Computed values

CaGa2Se2Te2 (space group No. 66) | DFT (PBEsol) | volume: 27.5 Å³/atom
YHfCu2 (space group No. 123) | HSE06 hybrid DFT | density of states within about 0.2 eV of the Fermi level: 0.674 states/eV per atom | mean Fermi velocity: 3.917 10⁵ m/s
AlB3P2As2 (space group No. 156) | r²SCAN+D3(BJ)-ATM+SOC | formation energy: -0.15 eV/atom
Na2RbRhCl6 (space group No. 146) | r²SCAN+D3(BJ) | formation energy: -1.64 eV/atom